Within r2SCAN shifted to the HSE06 gap, GeB4O7 in Pmn21 is found to have a direct absorption onset at α = 1 μm⁻¹ of 6.26 eV, a calculated offset of the absorption onset above the band gap of 0.65 eV, a direct absorption onset at α = 10 μm⁻¹ of 6.39 eV, a 589 nm absorption coefficient due to k-conserving transitions of 0.00 per μm and an ideal solar cell efficiency for a 0.5 μm thick absorber with direct absorption only of 0.0 %.
Within r2SCAN shifted to the HSE06 gap, AlPO4 in P-1 is found to have a direct absorption onset at α = 1 μm⁻¹ of 9.13 eV, a calculated offset of the absorption onset above the band gap of 1.60 eV, a direct absorption onset at α = 10 μm⁻¹ of 9.57 eV, a 589 nm absorption coefficient due to k-conserving transitions of 0.00 per μm and an ideal solar cell efficiency for a 0.5 μm thick absorber with direct absorption only of 0.0 %.
Within r2SCAN shifted to the HSE06 gap, MgZnTi2O6 in C2/c is found to have a direct absorption onset at α = 1 μm⁻¹ of 5.22 eV, a calculated offset of the absorption onset above the band gap of 0.15 eV, a direct absorption onset at α = 10 μm⁻¹ of 5.56 eV, a 589 nm absorption coefficient due to k-conserving transitions of 0.00 per μm and an ideal solar cell efficiency for a 0.5 μm thick absorber with direct absorption only of 0.0 %.
Ba(BF4)2 in C2/m was studied in r2SCAN shifted to the HSE06 gap, where its direct absorption onset at α = 1 μm⁻¹ equals 10.96 eV, its calculated offset of the absorption onset above the band gap equals 0.34 eV, its direct absorption onset at α = 10 μm⁻¹ equals 11.48 eV, its 589 nm absorption coefficient due to k-conserving transitions equals 0.00 per μm and its ideal solar cell efficiency for a 0.5 μm thick absorber with direct absorption only equals 0.0 %.
CuMnBr3 in P21/m was studied in r2SCAN+U+rVV10 shifted to the HSE06 gap, where its direct absorption onset at α = 1 μm⁻¹ equals 3.58 eV, its calculated offset of the absorption onset above the band gap equals 0.27 eV, its direct absorption onset at α = 10 μm⁻¹ equals 4.08 eV, its 589 nm absorption coefficient due to k-conserving transitions equals 0.00 per μm and its ideal solar cell efficiency for a 0.5 μm thick absorber with direct absorption only equals 1.2 %.
Bi4Ta2O11 in P-1 was studied in r2SCAN shifted to the HSE06 gap with spin–orbit coupling, where its direct absorption onset at α = 1 μm⁻¹ equals 3.80 eV, its calculated offset of the absorption onset above the band gap equals 0.11 eV, its direct absorption onset at α = 10 μm⁻¹ equals 4.01 eV, its 589 nm absorption coefficient due to k-conserving transitions equals 0.00 per μm and its ideal solar cell efficiency for a 0.5 μm thick absorber with direct absorption only equals 0.3 %.
FrIF2 in R-3m was studied in r2SCAN shifted to the HSE06 gap, where its direct absorption onset at α = 1 μm⁻¹ equals 5.87 eV, its calculated offset of the absorption onset above the band gap equals 1.94 eV, its direct absorption onset at α = 10 μm⁻¹ equals 6.67 eV, its 589 nm absorption coefficient due to k-conserving transitions equals 0.00 per μm and its ideal solar cell efficiency for a 0.5 μm thick absorber with direct absorption only equals 0.0 %.
Within r2SCAN shifted to the HSE06 gap, BaGe2F6 in C2/c is found to have a direct absorption onset at α = 1 μm⁻¹ of 5.56 eV, a calculated offset of the absorption onset above the band gap of 0.20 eV, a direct absorption onset at α = 10 μm⁻¹ of 5.65 eV, a 589 nm absorption coefficient due to k-conserving transitions of 0.00 per μm and an ideal solar cell efficiency for a 0.5 μm thick absorber with direct absorption only of 0.0 %.